Computed values

compound	space group	case	functional	remark	result
Fe₃AlInSi₃	P-1	(001)-plane biaxial strain: +2%, cell clamped out of plane	DFT (PBEsol)	doubtful: the gap is so narrow that the bands may be crossed or inverted	calculated smallest direct gap 0.112 eV
LaBiGeN2O2	P3m1	-	HSE06 hybrid DFT	-	calculated smallest direct gap 2.724 eV
Cs₂HfF₄Br₂	C2/m	+2% isotropic strain within the (001) plane	HSE06 hybrid DFT	-	calculated smallest direct gap 6.292 eV
Na₅H₄F	R-3m	-0.5% isotropic strain within the (0001) plane	DD-r2SCANH	-	calculated smallest direct gap 7.173 eV
beta-magnesium pyrovanadate	-	-1% [010] uniaxial strain	HISS	doubtful: the cell isn't fully relaxed	calculated smallest direct gap 5.379 eV; hole mass (harmonic mean over directions) 2.854 m_e; energy relative to the unstrained cell 0.457 meV/atom; uniaxial stress, positive in tension -1.097 GPa
In₂Al₂STe₃	P3m1	-1% isotropic strain within the (0001) plane	N12	-	calculated smallest direct gap 0.723 eV
SrPbMo₂O₈	I-4	+0.8% [001] uniaxial strain	RS-DDH	-	calculated smallest direct gap 5.336 eV
K₂AcBiS₄	P2/m	constrained to the K₂AcBiSe₄ lattice	HSE06 hybrid DFT	-	calculated smallest direct gap 2.680 eV
C4Se6	P21/c	-	r2SCAN0	-	calculated smallest direct gap 2.617 eV
InCuTiCl6	P312	+1.5% biaxial strain in the (0001) plane, other dimensions held	r2SCAN0	-	calculated smallest direct gap 2.498 eV
In2Al4As3P3	P3m1	+0.75% biaxial strain in the (0001) plane	HSE06 hybrid DFT	-	calculated smallest direct gap 1.851 eV; hole mass (harmonic mean over directions) 0.295 m_e; energy relative to the unstrained cell 1.259 meV/atom; mean in-plane stress, positive in tension 1.157 GPa
ordered Sn₀.₂₅Si₀.₇₅	P-4m2	constrained to the GeSi₃ lattice	HSE06 hybrid DFT	doubtful	calculated smallest direct gap 0.313 eV